Calculated properties

La4Se3S2O2 [Amm2] | MACE-MPA-0 (machine-learned potential) | ΔH_f: -2.24 eV per atom
Co2PtNi5 [P4/mmm] | PET-OMat-S (machine-learned potential) | ΔH_f: -0.02 eV per atom
CaCdBiF [P4/nmm] | BLYP (remark: doubtful: it includes the strain energy of another functional's geometry) | ΔH_f: -1.61 eV per atom
InHF2 [P4/mmm] | PBE | ΔH_f: -1.55 eV per atom